First-principles data

Crystal, Space group, Case, Theory, Remark, Result
Li2AuGa, F-43m, -, r2SCAN+SOC + Boltzmann transport, the same calculation in r2SCAN missed its lab check, phonon-limited electrical resistivity at 295 K 8.99 μΩ-cm; phonon-limited electrical resistivity at 373 K 11.6 μΩ-cm; phonon-limited electrical resistivity at 673 K 21.5 μΩ-cm
YPd, Cmcm, -, r2SCAN + Boltzmann transport, this method missed its lab check, phonon-limited electrical resistivity along a at 295 K 15.2 μΩ-cm; b-axis phonon-limited resistivity at 295 K 26.8 μΩ-cm; ρ_ph along the c axis at 295 K 10.8 μΩ-cm; directionally averaged electron-phonon resistivity at 295 K 15.3 μΩ-cm
breithauptite (nickel monoantimonide), -, -, r2SCAN + Boltzmann transport with electron-phonon scattering, this method missed its lab check, "phonon-limited electrical resistivity along a at 295 K 7.62 μΩ-cm; ρ_ph along the c axis at 295 K 9.86 μΩ-cm; resistivity due to phonon scattering at T = 295 K (1/σ_avg, with σ averaged over directions) 8.25 μΩ-cm; λ_mfp at 295 K, from ρλ/ρ_e-ph 12.2 nm"
HfCd, P4/nmm, -, PBEsol + Boltzmann transport with electron-phonon scattering, the same calculation in r2SCAN missed its lab check; may not be converged; the phonons aren't converged, "phonon-limited electrical resistivity along a at 295 K 22.5 μΩ-cm; ρ_ph along the c axis at 295 K 31.6 μΩ-cm; resistivity due to phonon scattering at T = 295 K (1/σ_avg, with σ averaged over directions) 24.9 μΩ-cm; λ_mfp at 295 K, from ρλ/ρ_e-ph 5.33 nm"
dinickel silicide (Ni2Si), Pnma, axes b < a < c, r2SCAN + Boltzmann transport with electron-phonon scattering, this method missed its lab check, "phonon-limited electrical resistivity along a at 295 K 17.4 μΩ-cm; b-axis phonon-limited resistivity at 295 K 16.7 μΩ-cm; ρ_ph along the c axis at 295 K 20.0 μΩ-cm; resistivity due to phonon scattering at T = 295 K (1/σ_avg, with σ averaged over directions) 17.9 μΩ-cm; λ_mfp at 295 K, from ρλ/ρ_e-ph 6.39 nm"
Heusler Pd2ScAl, Fm-3m, -, RPBE + Boltzmann transport, the same calculation in r2SCAN missed its lab check; the phonons aren't converged; the lattice has imaginary phonons at 295 K in one or more functionals, phonon-limited electrical resistivity at 295 K 21.5 μΩ-cm; phonon-limited electrical resistivity at 373 K 27.3 μΩ-cm; phonon-limited electrical resistivity at 673 K 48.1 μΩ-cm
LiPtAl2, Fm-3m, -, RPBE + Boltzmann transport with electron-phonon scattering, the same calculation in r2SCAN missed its lab check, "phonon-limited electrical resistivity at 295 K 6.89 μΩ-cm; λ_mfp at 295 K, from ρλ/ρ_e-ph 15.8 nm"
AuCu3-type YSn3, Pm-3m, -, RPBE + Boltzmann transport, the same calculation in r2SCAN missed its lab check; the phonons aren't converged; the mean free path is too short for Boltzmann transport to be reliable, phonon-limited electrical resistivity at 295 K 26.0 μΩ-cm; phonon-limited electrical resistivity at 373 K 33.0 μΩ-cm; phonon-limited electrical resistivity at 673 K 59.4 μΩ-cm
β-brass (CuZn), Pm-3m, -, RPBE + Boltzmann transport with electron-phonon scattering, the same calculation in r2SCAN missed its lab check, "phonon-limited electrical resistivity at 295 K 4.98 μΩ-cm; λ_mfp at 295 K, from ρλ/ρ_e-ph 14.9 nm"
Li2RhGa, F-43m, -, PBEsol + Boltzmann transport with electron-phonon scattering, the same calculation in r2SCAN missed its lab check, "phonon-limited electrical resistivity at 295 K 7.75 μΩ-cm; λ_mfp at 295 K, from ρλ/ρ_e-ph 12.2 nm"
Li2PtIn, F-43m, -, r2SCAN + Boltzmann transport, this method missed its lab check, phonon-limited electrical resistivity at 295 K 8.81 μΩ-cm; phonon-limited electrical resistivity at 373 K 11.4 μΩ-cm; phonon-limited electrical resistivity at 673 K 20.9 μΩ-cm
B2 YAg, -, -, PBEsol + Boltzmann transport with electron-phonon scattering, the same calculation in r2SCAN missed its lab check, "phonon-limited electrical resistivity at 295 K 17.2 μΩ-cm; λ_mfp at 295 K, from ρλ/ρ_e-ph 7.23 nm"
alpha′-Ag3In, Pm-3m, -, r2SCAN + Boltzmann transport, this method missed its lab check, phonon-limited electrical resistivity at 295 K 5.67 μΩ-cm; phonon-limited electrical resistivity at 373 K 7.20 μΩ-cm; phonon-limited electrical resistivity at 673 K 13.0 μΩ-cm
ScAg2, I4/mmm, -, PBEsol + Boltzmann transport with electron-phonon scattering, the same calculation in r2SCAN missed its lab check, "phonon-limited electrical resistivity along a at 295 K 8.77 μΩ-cm; ρ_ph along the c axis at 295 K 9.51 μΩ-cm; resistivity due to phonon scattering at T = 295 K (1/σ_avg, with σ averaged over directions) 9.00 μΩ-cm; λ_mfp at 295 K, from ρλ/ρ_e-ph 17.7 nm"
ZrSi2-type LuGe2, -, -, PBEsol + Boltzmann transport, the same calculation in r2SCAN missed its lab check, phonon-limited electrical resistivity along a at 295 K 19.4 μΩ-cm; b-axis phonon-limited resistivity at 295 K 28.1 μΩ-cm; ρ_ph along the c axis at 295 K 13.3 μΩ-cm; directionally averaged electron-phonon resistivity at 295 K 18.4 μΩ-cm
half-Heusler MgNiBi, F-43m, -, PBEsol + Boltzmann transport, the same calculation in r2SCAN missed its lab check, phonon-limited electrical resistivity at 295 K 9.68 μΩ-cm; phonon-limited electrical resistivity at 373 K 12.4 μΩ-cm; phonon-limited electrical resistivity at 673 K 22.7 μΩ-cm
purple plague (gold dialuminide), Fm-3m, -, RPBE + Boltzmann transport, the same calculation in r2SCAN missed its lab check, phonon-limited electrical resistivity at 295 K 6.42 μΩ-cm; phonon-limited electrical resistivity at 373 K 8.36 μΩ-cm; phonon-limited electrical resistivity at 673 K 15.6 μΩ-cm
WRh3, P6_3/mmc, -, RPBE + Boltzmann transport, the same calculation in r2SCAN missed its lab check, phonon-limited electrical resistivity along a at 295 K 24.2 μΩ-cm; ρ_ph along the c axis at 295 K 20.3 μΩ-cm; directionally averaged electron-phonon resistivity at 295 K 22.7 μΩ-cm
B2 LiHg, -, -, PBEsol + Boltzmann transport with electron-phonon scattering, the same calculation in r2SCAN missed its lab check, "phonon-limited electrical resistivity at 295 K 8.86 μΩ-cm; λ_mfp at 295 K, from ρλ/ρ_e-ph 10.1 nm"
Ni3Sn, Pmmn, with the a axis shorter than b, r2SCAN + Boltzmann transport, this method missed its lab check, phonon-limited electrical resistivity along a at 295 K 6.89 μΩ-cm; b-axis phonon-limited resistivity at 295 K 9.35 μΩ-cm; ρ_ph along the c axis at 295 K 7.53 μΩ-cm; directionally averaged electron-phonon resistivity at 295 K 7.79 μΩ-cm
Al2NiSc, Cmcm, -, PBEsol + Boltzmann transport, the same calculation in r2SCAN missed its lab check, phonon-limited electrical resistivity along a at 295 K 12.4 μΩ-cm; b-axis phonon-limited resistivity at 295 K 22.3 μΩ-cm; ρ_ph along the c axis at 295 K 26.5 μΩ-cm; directionally averaged electron-phonon resistivity at 295 K 18.4 μΩ-cm
L12 ZrRh3, -, -, PBEsol + Boltzmann transport with electron-phonon scattering, the same calculation in r2SCAN missed its lab check, "phonon-limited electrical resistivity at 295 K 11.3 μΩ-cm; λ_mfp at 295 K, from ρλ/ρ_e-ph 6.26 nm"
Li2AgSn, F-43m, -, RPBE + Boltzmann transport, the same calculation in r2SCAN missed its lab check, phonon-limited electrical resistivity at 295 K 10.8 μΩ-cm; phonon-limited electrical resistivity at 373 K 13.9 μΩ-cm; phonon-limited electrical resistivity at 673 K 25.7 μΩ-cm
YAu2, I4/mmm, -, PBEsol + Boltzmann transport with electron-phonon scattering, the same calculation in r2SCAN missed its lab check, "phonon-limited electrical resistivity along a at 295 K 10.9 μΩ-cm; ρ_ph along the c axis at 295 K 8.86 μΩ-cm; resistivity due to phonon scattering at T = 295 K (1/σ_avg, with σ averaged over directions) 10.1 μΩ-cm; λ_mfp at 295 K, from ρλ/ρ_e-ph 15.3 nm"